Relaxed structures from a DFT study of Sn on As's site in Al4Sb3As (P-43m)

They can include metastable forms and reference structures, such as a clean host or a free molecule. Learned potentials proposed many of the starting structures, and made any amorphous part.

A periodic cell (Al24As5Sb18Sn, charge -1), relaxed in r2SCAN+rVV10:
48
Lattice="-6.0351 -6.0351 6.0351 -6.0351 6.0351 6.0351 -6.0351 0 -12.0703" pbc="T T T"
Al -7.461 1.423 -7.513
As -6.012 0.004 -6.066
Sb -9.013 2.975 -6.056
Sb -9.021 -2.974 -6.031
Al -7.451 -1.418 -4.608
Al -10.626 1.46 -4.596
Al -4.598 1.456 -4.624
Al -10.56 -4.504 -4.52
Al -13.569 4.511 -4.533
Sb -3.045 0.015 -3.061
Sb -12.063 -2.966 -2.984
Sb -6.041 -3.009 -3.015
Sb -15.055 -0.013 -3.035
Sb -9.055 -0.001 -3.031
Sb -12.086 2.97 -2.977
Al -4.566 -1.454 -1.46
Al -7.482 1.456 -1.473
Al -10.614 4.575 -1.462
Al -10.634 -1.407 -1.419
Al -13.522 1.42 -1.407
As -6.028 0.007 -0.058
Sb -9.051 -2.99 -0.003
As -12.075 0.004 0.049
Sb -9.052 3.006 -0.004
Al -7.465 -1.406 1.409
Al -4.579 1.421 1.399
Al -13.534 -1.456 1.453
Al -10.622 1.456 1.465
Al -7.489 4.574 1.453
Sb -12.063 -3.01 3.009
Sb -6.039 -2.965 2.971
Sb -15.058 0.014 3.049
Sb -9.046 0.001 3.018
Sb -3.044 -0.015 3.021
Sb -6.019 2.97 2.966
Al -7.54 -4.505 4.508
Al -4.529 4.511 4.521
Al -10.648 -1.416 4.599
Al -4.599 -1.435 4.597
Al -13.506 1.455 4.616
Al -7.475 1.459 4.587
Sn -6.031 -6.023 6.028
Sb -9.08 -2.977 6.019
As -6.033 0.009 6.03
Sb -9.088 2.975 6.046
As -12.092 0.002 6.058
Al -7.466 -1.436 7.461
Al -10.64 1.423 7.502

A periodic cell (Al24As5Sb18Sn, charge +1), relaxed in r2SCAN+rVV10:
48
Lattice="-6.0351 -6.0351 6.0351 -6.0351 6.0351 6.0351 -6.0351 0 -12.0703" pbc="T T T"
Al -7.559 -1.543 -10.463
Al -7.468 1.389 -7.467
Sb -9.033 -2.984 -6.114
As -5.994 -0.006 -6.031
Sb -8.999 2.952 -6.021
Al -7.469 -1.435 -4.601
Al -10.631 1.445 -4.584
Al -4.582 1.451 -4.589
Al -10.444 -4.391 -4.432
Sb -12.144 -3.007 -3.013
Sb -6.034 -3.013 -3.021
Sb -9.059 -0.018 -3.028
Sb -3.008 0.005 -3.009
Sb -6.022 3.011 -3.011
Sb -12.056 2.957 -2.947
Al -16.5 -1.515 -1.496
Al -7.483 1.45 -1.464
Al -4.58 -1.454 -1.441
Al -10.631 -1.434 -1.44
Al -13.511 1.39 -1.428
Al -10.62 4.56 -1.415
Sb -9.066 -3.014 -0.015
As -12.073 -0.012 0.031
As -6.031 0.011 -0.045
Sb -9.035 3.004 0.021
Al -13.49 -1.48 1.44
Al -7.492 -1.393 1.388
Al -10.627 1.447 1.447
Al -4.591 1.419 1.418
Al -7.473 4.588 1.468
Sb -6.039 -2.945 2.933
Sb -15.08 -0.059 3.02
Sb -9.051 0.012 3.013
Sb -6.02 2.995 3.009
Sb -3.061 0.003 3.061
Al -7.554 -4.38 4.516
Al -10.66 -1.396 4.581
Al -4.649 -1.413 4.584
Al -13.517 1.462 4.593
Al -7.489 1.47 4.599
Sn -6.157 5.952 5.94
Sb -9.134 -2.956 6.044
As -12.108 -0.002 6.041
As -6.046 0.021 6.034
Sb -9.079 2.992 6.064
Al -7.487 -1.417 7.429
Al -10.663 1.421 7.481
Sb -9.016 0.001 9.011

A periodic cell (Al24As5Sb18Sn, charge +1, atomic moments summing to 1 μB), relaxed in r2SCAN+rVV10 with forces of up to 0.12 eV/Å left:
48
Lattice="-6.0351 -6.0351 6.0351 -6.0351 6.0351 6.0351 -6.0351 0 -12.0703" pbc="T T T"
Al -7.451 1.416 -7.481
Sb -9.019 -2.992 -6.072
As -6.017 -0.015 -6.048
Sb -8.998 2.99 -6.045
Al -13.47 -1.436 -4.633
Al -7.468 -1.427 -4.592
Al -10.619 1.469 -4.607
Al -4.607 1.455 -4.612
Al -10.488 -4.472 -4.461
Sb -15.007 0.017 -3.086
Sb -3.054 -0.031 -3.061
Sb -12.081 -2.994 -2.995
Sb -9.062 0.005 -3.035
Sb -12.062 3.016 -3.012
Al -16.503 -1.508 -1.57
Al -4.607 -1.459 -1.457
Al -7.48 1.442 -1.461
Al -10.617 -1.414 -1.427
Al -13.495 1.429 -1.435
Al -10.613 4.576 -1.437
Sb -9.058 -3.014 -0.003
As -12.068 0.007 0.021
As -6.038 -0.007 -0.032
Sb -9.047 2.998 -0.003
Al -13.495 -1.456 1.443
Al -7.488 -1.422 1.424
Al -4.613 1.429 1.413
Al -7.48 4.582 1.432
Al -10.62 1.446 1.453
Al -1.602 -1.496 1.572
Sb -12.062 -3.019 3.019
Sb -6.025 -3.004 2.995
Sb -15.047 -0.031 3.048
Sb -9.042 0.008 3.025
Sb -12.08 3.012 3.008
Sb -6.033 3.005 2.985
Sb -3.09 0.029 3.067
Al -7.639 -4.473 4.48
Al -10.641 -1.417 4.583
Al -4.628 -1.437 4.615
Al -13.502 1.459 4.609
Al -7.471 1.468 4.591
As -12.083 -0.001 6.04
As -6.029 0.026 6.028
Sb -9.082 3.001 6.03
Sn -6.014 5.999 6.005
Sb -9.097 -2.977 6.058
Al -10.642 1.421 7.48

A periodic cell (Al24As5Sb18Sn, charge +3, atomic moments summing to 0.9 μB), relaxed in r2SCAN+rVV10 with forces of up to 0.14 eV/Å left:
48
Lattice="-6.0351 -6.0351 6.0351 -6.0351 6.0351 6.0351 -6.0351 0 -12.0703" pbc="T T T"
Al -7.451 1.403 -7.479
Sb -8.985 -2.973 -6.09
As -6.006 -0.008 -6.038
Sb -8.998 2.977 -6.005
Al -13.479 -1.432 -4.618
Al -7.457 -1.401 -4.585
Al -10.624 1.44 -4.595
Al -4.612 1.468 -4.616
Al -10.437 -4.409 -4.45
Sb -15.036 0.036 -3.06
Sb -3.053 -0.041 -3.052
Sb -12.093 -3 -2.986
Sb -9.054 0.001 -3.023
Sb -12.039 3.005 -3.004
Sb -6.026 3.006 -3.009
Al -16.479 -1.576 -1.586
Al -4.634 -1.438 -1.45
Al -10.604 -1.409 -1.42
Al -13.485 1.42 -1.431
Al -7.484 1.452 -1.448
Al -10.616 4.593 -1.43
Sb -9.056 -3.025 -0.005
Sn -18.093 0.003 -0.008
As -12.055 0.003 0.019
As -6.053 0.003 -0.027
Sb -9.053 3.005 -0.004
Al -13.469 -1.441 1.441
Al -7.5 -1.411 1.414
Al -4.614 1.415 1.422
Al -10.62 1.453 1.444
Al -7.481 4.593 1.42
Al -1.613 -1.573 1.565
Sb -6.005 -2.997 2.972
Sb -15.048 -0.039 3.036
Sb -9.05 0.001 3.015
Sb -3.063 0.023 3.045
Sb -12.082 3.006 3.004
Sb -6.064 2.999 2.991
Al -7.661 -4.412 4.433
Al -10.645 -1.406 4.574
Al -4.624 -1.431 4.611
Al -7.48 1.44 4.59
Al -13.495 1.468 4.612
As -12.093 -0.009 6.029
As -6.034 0.015 6.032
Sb -9.104 2.982 5.994
Sb -9.108 -2.981 6.077
Al -10.651 1.409 7.468

A periodic cell (Al24As5Sb18Sn, atomic moments summing to 0.5 μB), relaxed in r2SCAN+rVV10:
48
Lattice="-6.0351 -6.0351 6.0351 -6.0351 6.0351 6.0351 -6.0351 0 -12.0703" pbc="T T T"
Al -10.524 4.489 -7.559
Al -7.445 1.41 -7.499
Sb -9 -2.957 -6.06
As -5.986 0.003 -6.046
Sb -9.001 2.953 -6.047
Al -7.448 -1.405 -4.599
Al -10.626 1.454 -4.591
Al -4.578 1.46 -4.596
Al -10.551 -4.43 -4.543
Sb -12.081 -2.967 -2.986
Sb -6.039 -3.013 -3.024
Sb -9.053 0 -3.021
Sb -3.007 0.003 -3.017
Sb -12.083 2.969 -2.981
Al -4.575 -1.463 -1.455
Al -7.477 1.454 -1.459
Al -10.619 4.576 -1.461
Al -10.63 -1.408 -1.418
Al -13.52 1.413 -1.417
As -6.023 0.001 -0.053
Sb -9.051 -2.999 -0.002
As -12.081 -0.002 0.041
Sb -9.053 3.009 -0.004
Al -13.526 -1.463 1.446
Al -7.468 -1.406 1.41
Al -4.581 1.413 1.408
Al -10.627 1.453 1.45
Al -7.482 4.575 1.451
Sb -12.066 -3.013 3.015
Sb -6.018 -2.965 2.973
Sb -15.094 0.004 3.006
Sb -9.05 0 3.009
Sb -3.037 -0.005 3.027
Sb -6.022 2.968 2.97
Al -7.548 -4.43 4.531
Al -10.652 -1.408 4.588
Al -4.597 -1.415 4.596
Al -13.525 1.459 4.59
Al -7.476 1.453 4.583
Sb -9.098 -2.959 6.05
As -12.115 -0.001 6.035
As -6.033 0.012 6.03
Sb -9.104 2.952 6.037
Sn -6.031 5.985 6.03
Al -7.466 -1.414 7.465
Al -10.657 1.408 7.488
Al -7.577 4.487 7.546
Sb -9.028 -0.003 9.03

A periodic cell (Al24As5Sb18Sn, charge +2, atomic moments summing to 0.5 μB), relaxed in r2SCAN+rVV10:
48
Lattice="-6.0351 -6.0351 6.0351 -6.0351 6.0351 6.0351 -6.0351 0 -12.0703" pbc="T T T"
Al -7.644 -1.507 -10.45
Al -7.461 1.398 -7.456
Sb -9.028 -3 -6.115
As -6.011 -0.023 -6.026
Sb -8.994 2.976 -6.021
Al -7.482 -1.439 -4.59
Al -10.625 1.462 -4.594
Al -4.606 1.452 -4.591
Al -10.423 -4.407 -4.409
Sb -12.128 -3.017 -3.009
Sb -9.067 -0.006 -3.031
Sb -3.033 -0.037 -3.03
Sb -12.054 3.004 -2.991
Sb -6.028 3.007 -3.002
Al -16.46 -1.5 -1.548
Al -7.481 1.435 -1.451
Al -4.612 -1.465 -1.448
Al -10.623 -1.428 -1.433
Al -13.49 1.409 -1.442
Al -10.62 4.568 -1.409
Sb -9.069 -3.028 -0.006
As -12.07 -0.005 0.019
As -6.035 -0.004 -0.028
Sb -9.039 2.996 0.012
Al -13.476 -1.467 1.444
Al -7.502 -1.409 1.406
Al -10.625 1.442 1.445
Al -4.619 1.429 1.426
Al -7.472 4.59 1.441
Sb -6.028 -2.988 2.971
Sb -15.063 -0.068 3.039
Sb -9.042 0.015 3.024
Sb -12.081 3.006 3.009
Sb -6.032 3.019 3.01
Sb -3.098 0.033 3.084
Al -7.645 -4.405 4.475
Al -10.65 -1.401 4.578
Al -4.653 -1.425 4.609
Al -13.511 1.459 4.603
Al -7.477 1.475 4.599
As -12.093 -0.002 6.035
As -6.035 0.032 6.032
Sb -9.076 3.005 6.044
Sn -6.092 5.948 5.961
Sb -9.124 -2.967 6.068
Al -7.447 -1.425 7.421
Al -10.654 1.42 7.475
Sb -8.974 0.02 8.975

A periodic cell (Al24As5Sb18Sn, charge +2, atomic moments summing to 1.4 μB), relaxed in r2SCAN+rVV10 with forces of up to 0.13 eV/Å left:
48
Lattice="-6.0351 -6.0351 6.0351 -6.0351 6.0351 6.0351 -6.0351 0 -12.0703" pbc="T T T"
Al -7.458 1.411 -7.482
Sb -9.003 -2.98 -6.066
As -6.023 -0.007 -6.042
Sb -9.006 2.986 -6.004
Al -7.461 -1.417 -4.58
Al -10.626 1.437 -4.591
Al -4.618 1.466 -4.618
Al -10.459 -4.465 -4.446
Sb -15.039 0.031 -3.051
Sb -3.075 -0.032 -3.069
Sb -12.087 -2.995 -2.987
Sb -9.058 -0.003 -3.024
Sb -12.041 3.001 -2.99
Sb -6.03 3.012 -3.011
Al -16.5 -1.573 -1.575
Al -7.493 1.455 -1.457
Al -10.611 -1.419 -1.421
Al -4.626 -1.438 -1.447
Al -13.492 1.422 -1.414
Al -10.613 4.591 -1.423
Sb -9.06 -3.02 -0.002
As -12.054 0.004 0.026
As -6.059 0.007 -0.028
Sb -9.052 3.007 0.003
Al -13.48 -1.442 1.449
Al -7.504 -1.415 1.415
Al -4.615 1.423 1.415
Al -7.487 4.593 1.429
Al -10.616 1.455 1.458
Al -1.601 -1.576 1.583
Sb -6.026 -2.988 2.976
Sb -9.052 -0.001 3.023
Sb -3.071 0.023 3.046
Sb -12.08 3.011 3.013
Sb -6.064 3.002 2.993
Sb -15.032 -0.032 3.065
Al -7.65 -4.461 4.441
Al -10.651 -1.412 4.579
Al -4.628 -1.446 4.616
Al -7.484 1.44 4.594
Al -13.495 1.468 4.621
Sn -6.038 -6.008 6.026
As -12.085 -0.002 6.041
As -6.039 0.014 6.037
Sb -9.098 2.993 6.007
Sb -9.107 -2.981 6.058
Al -7.453 -1.446 7.453
Al -10.652 1.419 7.483

A periodic cell (Al48As11Sb36Sn, charge -1), relaxed in r2SCAN+rVV10:
96
Lattice="6.0351 12.0703 6.0351 6.0351 6.0351 -12.0703 -6.0351 12.0703 -6.0351" pbc="T T T"
Al 1.446 16.657 -13.531
As 0.009 12.071 -12.069
Sb 3.018 15.088 -12.077
As -0.001 18.103 -12.074
Sb 3.019 21.128 -12.073
Al 4.588 10.608 -10.625
Al 1.454 13.517 -10.625
Al 4.59 16.65 -10.626
Al -1.45 16.653 -10.628
Al 1.45 19.552 -10.63
Al 4.587 22.695 -10.621
Sb 3.019 12.065 -9.055
Sb -0.003 15.079 -9.059
Sb 6.04 15.085 -9.051
Sb 3.026 18.107 -9.059
Sb 0.002 21.12 -9.053
Sb 6.041 21.126 -9.058
Sb 6.046 9.085 -9.018
Sb 3.016 24.142 -9.049
Sb 6.022 27.123 -9.02
Al 4.586 7.478 -7.496
Al 1.444 10.619 -7.486
Al 7.47 10.647 -7.457
Al -1.46 13.513 -7.485
Al 4.584 13.514 -7.485
Al 1.456 16.644 -7.502
Al 7.496 16.654 -7.48
Al 4.597 19.554 -7.487
Al 1.451 22.69 -7.481
Al 7.471 22.714 -7.484
Al 4.589 25.571 -7.459
As 0.025 18.103 -6.065
Sb 9.021 21.153 -6.05
As 0.004 6.036 -6.028
Sb 3.012 9.043 -6.04
As -0.003 12.067 -6.037
As 6.007 12.068 -6.012
Sb 9.018 15.048 -6.021
Sb -2.982 15.12 -6.025
Sb 3.018 15.084 -6.034
As 6.04 18.101 -6.036
Sb 3.029 21.123 -6.038
Sb 3.013 27.149 -6.033
Al 1.446 7.482 -4.582
Al -1.46 10.622 -4.591
Al 4.569 10.61 -4.581
Al 1.441 13.517 -4.586
Al 7.457 13.5 -4.579
Al -1.421 16.682 -4.602
Al 4.592 16.654 -4.586
Al 1.457 19.535 -4.615
Al 7.499 19.549 -4.589
Al 4.618 22.692 -4.604
Al -4.528 13.581 -4.529
Al 10.56 16.592 -4.526
Sb 0.016 21.084 -3.054
Sb 3.052 24.122 -3.054
Sb 3.017 6.03 -3.018
Sb -0.006 9.053 -3.018
Sb -2.989 12.081 -2.99
Sb 3.012 12.072 -3.011
Sb -0.001 15.093 -3.018
Sb 6.034 15.088 -3.008
Sb -3.012 18.098 -3.013
Sb 3.024 18.106 -3.022
Sb 9.019 18.087 -2.985
Sb 6.041 21.114 -3.024
Al -1.45 7.475 -1.451
Al 4.588 7.479 -1.453
Al 1.451 16.661 -1.45
Al 1.512 22.627 -1.512
Al 1.446 4.573 -1.449
Al 1.446 10.614 -1.446
Al -1.434 13.512 -1.435
Al 4.585 13.519 -1.44
Al 7.468 16.657 -1.42
Al 4.614 19.535 -1.449
Al -1.447 19.562 -1.449
As 0.001 6.029 0
Sb 3.022 9.05 0.002
As 0.001 12.061 0
As 6.036 12.066 0.003
Sb 3.013 15.091 0.004
As 0.001 18.107 0
Sb 3.053 21.087 -0.016
Sn 0.001 24.136 -0.002
Al 1.434 13.509 1.433
Al 4.589 16.678 1.433
Al 1.448 19.566 1.446
Al 1.452 7.474 1.45
Al 4.592 10.619 1.459
Al 7.483 13.513 1.461
Sb 2.99 12.075 2.987
Sb 6.022 15.117 2.983
Sb 3.013 18.105 3.01
Al 4.529 13.577 4.527

A periodic cell (Al48As11Sb36Sn, atomic moments summing to 0.5 μB), relaxed in r2SCAN+rVV10 with forces of up to 0.12 eV/Å left:
96
Lattice="6.0351 12.0703 6.0351 6.0351 6.0351 -12.0703 -6.0351 12.0703 -6.0351" pbc="T T T"
Sb -0.007 15.066 -15.055
Al 1.439 16.678 -13.525
Sn 6.038 6.054 -12.061
Sb 2.982 9.105 -12.069
As 0 12.091 -12.061
Sb 3.014 15.106 -12.078
As -0.003 18.122 -12.07
Sb 3.015 21.141 -12.072
Al 4.59 10.642 -10.622
Al 1.449 13.537 -10.624
Al -1.45 16.67 -10.625
Al 4.585 16.67 -10.624
Al 1.446 19.57 -10.624
Al 4.582 22.71 -10.62
Sb 0.004 9.067 -9.055
Sb -2.993 12.075 -9.074
Sb 3.015 12.089 -9.053
Sb -0.004 15.097 -9.057
Sb 6.035 15.103 -9.052
Sb 3.02 18.122 -9.057
Sb 9.028 18.122 -9.074
Sb 6.036 21.14 -9.053
Sb 2.991 6.043 -9.03
Sb 6.042 9.105 -9.02
Sb 3.015 24.161 -9.049
Al 4.591 7.493 -7.495
Al 1.449 10.636 -7.485
Al 7.474 10.668 -7.456
Al -1.454 13.53 -7.482
Al 4.583 13.534 -7.482
Al 1.452 16.663 -7.498
Al 7.483 16.673 -7.479
Al 4.588 19.569 -7.485
Al 1.449 22.708 -7.481
Al 7.463 22.733 -7.484
Al 4.582 25.585 -7.457
As 0.025 18.128 -6.063
Sb 3.012 3.029 -6.031
As 0.008 6.057 -6.035
Sb -2.981 9.031 -6.038
Sb 3.015 9.058 -6.043
As 0.003 12.087 -6.039
As 6.005 12.084 -6.017
Sb 3.018 15.106 -6.036
Sb 9.01 15.058 -6.032
Sb -2.971 15.15 -6.031
As 6.032 18.121 -6.035
Sb 3.025 21.144 -6.036
Al 1.449 7.5 -4.587
Al -1.447 10.642 -4.595
Al 4.571 10.624 -4.585
Al 1.448 13.535 -4.589
Al 7.45 13.511 -4.579
Al -1.412 16.709 -4.597
Al 4.591 16.67 -4.586
Al 1.461 19.554 -4.614
Al 7.489 19.561 -4.592
Al 4.608 22.704 -4.599
Al -4.509 13.625 -4.526
Al 10.549 16.581 -4.53
Sb 0.003 21.099 -3.051
Sb -0.002 3.069 -3.049
Sb -3.02 6.049 -3.019
Sb 3.02 6.053 -3.021
Sb -0.002 9.069 -3.019
Sb 6.036 9.071 -3.018
Sb -2.991 12.088 -2.995
Sb 3.015 12.086 -3.017
Sb 0 15.106 -3.02
Sb 6.036 15.107 -3.01
Sb 3.022 18.123 -3.02
Al -1.45 7.497 -1.45
Al 4.59 7.5 -1.454
Al 1.452 16.674 -1.452
Al 4.617 19.549 -1.457
Al 1.517 22.618 -1.517
Al 1.451 4.606 -1.447
Al 1.45 10.634 -1.449
Al -1.433 13.534 -1.434
Al 4.587 13.533 -1.448
Al 7.474 16.671 -1.43
Al -1.449 19.565 -1.448
As 0.002 6.053 0
Sb 3.022 9.067 0.002
As 0.001 12.076 0
As 6.037 12.087 0
Sb 3.019 15.104 0.002
As 0 18.116 0
Al 1.433 13.533 1.432
Al 4.588 16.698 1.428
Al 1.446 19.567 1.445
Al 1.451 7.498 1.45
Al 4.593 10.64 1.451
Al 7.482 13.527 1.456
Sb 3.02 6.045 3.018
Al 4.518 13.616 4.519

A periodic cell (Al24As5Sb18Sn, charge +1, net moment 2 μB), relaxed in HSE06:
48
Lattice="-6.0351 -6.0351 6.0351 -6.0351 6.0351 6.0351 -6.0351 0 -12.0703" pbc="T T T"
Al -7.459 1.42 -7.478
Sb -9.016 -2.991 -6.078
As -6.017 -0.014 -6.042
Sb -8.997 2.988 -6.035
Al -7.474 -1.433 -4.584
Al -10.613 1.463 -4.603
Al -4.603 1.463 -4.605
Al -10.464 -4.444 -4.438
Sb -15.008 0.019 -3.086
Sb -3.054 -0.035 -3.058
Sb -12.09 -2.992 -2.993
Sb -9.06 0.008 -3.032
Sb -12.053 3.021 -3.016
Al -16.479 -1.529 -1.584
Al -4.612 -1.462 -1.462
Al -7.485 1.447 -1.463
Al -10.609 -1.422 -1.435
Al -13.496 1.434 -1.447
Al -10.61 4.573 -1.437
Sb -9.057 -3.013 -0.003
As -12.062 0.008 0.014
As -6.043 -0.007 -0.026
Sb -9.046 3.004 -0.003
Al -13.493 -1.459 1.443
Al -7.495 -1.431 1.434
Al -4.615 1.433 1.423
Al -7.48 4.578 1.433
Al -10.613 1.451 1.454
Al -1.624 -1.512 1.586
Sb -12.064 -3.018 3.02
Sb -6.016 -3.008 2.999
Sb -15.047 -0.037 3.047
Sb -9.045 0.01 3.023
Sb -12.078 3.012 3.006
Sb -6.037 3.007 2.991
Sb -3.088 0.033 3.069
Al -7.667 -4.447 4.466
Al -10.638 -1.421 4.576
Al -4.62 -1.44 4.609
Al -13.508 1.468 4.601
Al -7.478 1.464 4.584
As -12.083 0.002 6.035
As -6.03 0.021 6.026
Sb -9.084 3.005 6.019
Sn -6.007 5.975 5.994
Sb -9.105 -2.971 6.065
Al -7.444 -1.439 7.442
Al -10.632 1.424 7.48

A periodic cell (Al24As5Sb18Sn, net moment 1 μB), relaxed in HSE06:
48
Lattice="-6.0351 -6.0351 6.0351 -6.0351 6.0351 6.0351 -6.0351 0 -12.0703" pbc="T T T"
Al -10.51 4.474 -7.567
Al -7.449 1.414 -7.498
Sb -8.997 -2.951 -6.064
As -5.986 0.004 -6.041
Sb -8.998 2.955 -6.041
Al -7.452 -1.411 -4.591
Al -10.618 1.452 -4.588
Al -4.57 1.462 -4.585
Al -10.544 -4.409 -4.541
Sb -12.087 -2.964 -2.987
Sb -6.037 -3.011 -3.026
Sb -15.062 0 -3.04
Sb -9.05 0.004 -3.018
Sb -2.997 -0.002 -3.007
Sb -12.077 2.972 -2.988
Al -4.578 -1.466 -1.456
Al -7.48 1.457 -1.461
Al -10.62 4.57 -1.463
Al -10.621 -1.418 -1.428
Al -13.52 1.421 -1.427
Sb -9.05 -3.003 -0.004
As -12.076 -0.001 0.031
As -6.027 0 -0.042
Sb -9.053 3.013 -0.005
Al -13.524 -1.466 1.445
Al -7.478 -1.417 1.419
Al -4.581 1.422 1.417
Al -10.623 1.456 1.452
Al -7.483 4.568 1.452
Sb -12.067 -3.012 3.016
Sb -6.011 -2.964 2.977
Sb -15.104 -0.001 2.996
Sb -9.052 0.004 3.008
Sb -3.039 -0.001 3.03
Sb -6.026 2.971 2.977
Al -7.557 -4.409 4.53
Al -10.648 -1.413 4.579
Al -4.592 -1.417 4.592
Al -13.532 1.461 4.577
Al -7.484 1.452 4.578
As -12.115 0.001 6.031
As -6.033 0.013 6.03
Sb -9.105 2.954 6.031
Sn -6.03 5.959 6.03
Sb -9.102 -2.952 6.054
Al -7.472 -1.416 7.469
Al -10.652 1.413 7.488
Al -7.593 4.473 7.555

A periodic cell (Al24As5Sb18Sn, charge -1), relaxed in HSE06:
48
Lattice="-6.0351 -6.0351 6.0351 -6.0351 6.0351 6.0351 -6.0351 0 -12.0703" pbc="T T T"
Al -7.465 1.426 -7.516
As -6.012 0.004 -6.067
Sb -9.013 2.976 -6.056
Sb -9.021 -2.974 -6.031
Al -7.455 -1.421 -4.604
Al -10.623 1.462 -4.593
Al -4.594 1.458 -4.621
Al -10.556 -4.502 -4.517
Al -13.572 4.508 -4.529
Sb -3.044 0.016 -3.06
Sb -12.062 -2.966 -2.984
Sb -6.04 -3.009 -3.015
Sb -15.055 -0.012 -3.035
Sb -9.055 -0.001 -3.031
Sb -12.086 2.97 -2.976
Al -4.563 -1.457 -1.464
Al -7.485 1.459 -1.477
Al -10.61 4.572 -1.466
Al -10.631 -1.41 -1.423
Al -13.526 1.423 -1.41
As -6.028 0.007 -0.058
Sb -9.051 -2.99 -0.003
As -12.075 0.004 0.049
Sb -9.052 3.006 -0.004
Al -7.468 -1.409 1.413
Al -4.575 1.423 1.402
Al -13.537 -1.459 1.456
Al -10.619 1.459 1.468
Al -7.493 4.571 1.457
Sb -12.062 -3.01 3.009
Sb -6.039 -2.965 2.972
Sb -15.058 0.015 3.049
Sb -9.046 0.001 3.018
Sb -3.044 -0.014 3.021
Sb -6.018 2.97 2.966
Al -7.544 -4.502 4.505
Al -4.526 4.508 4.517
Al -10.645 -1.419 4.595
Al -4.596 -1.439 4.593
Al -13.509 1.457 4.613
Al -7.479 1.462 4.584
Sn -6.031 -6.023 6.028
Sb -9.08 -2.977 6.019
As -6.033 0.009 6.03
Sb -9.088 2.975 6.046
As -12.092 0.002 6.058
Al -7.469 -1.439 7.465
Al -10.636 1.425 7.505

A periodic cell (Al24As5Sb18Sn, charge +2, net moment 1 μB), relaxed in HSE06:
48
Lattice="-6.0351 -6.0351 6.0351 -6.0351 6.0351 6.0351 -6.0351 0 -12.0703" pbc="T T T"
Al -7.456 1.387 -7.457
Sb -8.984 -2.962 -6.132
As -12.067 0.035 -6.034
As -5.994 -0.005 -6.027
Sb -8.985 2.981 -6.024
Al -7.458 -1.422 -4.588
Al -10.612 1.461 -4.596
Al -4.595 1.48 -4.59
Al -10.137 -4.127 -4.141
Sb -14.998 0.035 -3.086
Sb -12.136 -2.985 -2.98
Sb -3.058 -0.062 -3.038
Sb -9.064 -0.003 -3.035
Sb -12.048 3.012 -3.005
Sb -6.032 3.014 -2.998
Al -16.422 -1.571 -1.624
Al -7.501 1.444 -1.466
Al -4.644 -1.463 -1.446
Al -10.611 -1.427 -1.426
Al -13.457 1.407 -1.439
Al -10.624 4.57 -1.418
Sb -9.051 -3.021 -0.002
As -12.041 0.006 0.03
As -6.058 0.003 -0.024
Sb -9.049 3.002 -0.003
Al -13.462 -1.466 1.431
Al -7.507 -1.419 1.425
Al -4.629 1.423 1.422
Al -7.488 4.573 1.43
Al -10.603 1.459 1.47
Al -1.685 -1.582 1.642
Sb -6.023 -2.987 2.985
Sb -9.048 0.004 3.031
Sb -12.089 3.005 3.01
Sb -6.058 2.999 2.997
Sb -15.025 -0.078 3.065
Sb -3.102 0.039 3.078
Al -7.735 -4.353 4.404
Al -10.652 -1.41 4.582
Al -4.648 -1.42 4.611
Al -13.498 1.452 4.619
Al -7.492 1.453 4.594
Sn -6.312 5.695 5.725
Sb -9.121 2.979 6.017
Sb -9.131 -2.957 6.086
As -12.089 -0.006 6.055
Al -7.447 -1.422 7.425
Al -10.66 1.408 7.497

A periodic cell (Al24As5Sb18Sn, charge +1), relaxed in HSE06:
48
Lattice="-6.0351 -6.0351 6.0351 -6.0351 6.0351 6.0351 -6.0351 0 -12.0703" pbc="T T T"
Al -7.629 -1.58 -10.447
Al -7.474 1.373 -7.473
Sb -8.992 -2.966 -6.142
As -6.005 -0.007 -6.033
Sb -8.981 2.951 -6.019
Al -7.462 -1.434 -4.578
Al -10.624 1.446 -4.591
Al -4.597 1.462 -4.589
Al -10.187 -4.186 -4.203
Sb -15.034 0.017 -3.069
Sb -12.155 -3.002 -3.01
Sb -9.064 -0.006 -3.03
Sb -3.05 0 -3.037
Sb -12.056 2.97 -2.97
Sb -6.031 3.015 -3.006
Al -16.442 -1.551 -1.538
Al -4.599 -1.445 -1.451
Al -7.495 1.453 -1.464
Al -10.613 -1.448 -1.445
Al -13.471 1.38 -1.443
Al -10.634 4.548 -1.41
Sb -9.064 -3.018 -0.006
As -12.051 -0.019 0.028
As -6.043 0.022 -0.03
Sb -9.042 3.006 0.012
Al -13.476 -1.488 1.434
Al -7.501 -1.403 1.405
Al -4.61 1.459 1.425
Al -10.609 1.45 1.463
Al -7.501 4.592 1.459
Sb -6.053 -2.955 2.951
Sb -9.05 0.01 3.023
Sb -3.086 0.021 3.05
Sb -12.075 3.01 3.016
Sb -6.044 3.03 3.022
Sb -15.042 -0.089 3.06
Al -7.609 -4.4 4.477
Al -10.659 -1.405 4.578
Al -4.652 -1.421 4.574
Al -13.512 1.465 4.609
Al -7.494 1.466 4.591
Sn -6.288 5.794 5.8
Sb -9.127 -2.949 6.037
As -12.102 -0.002 6.049
As -6.038 0.023 6.027
Sb -9.109 2.984 6.038
Al -7.486 -1.419 7.417
Al -10.67 1.425 7.492
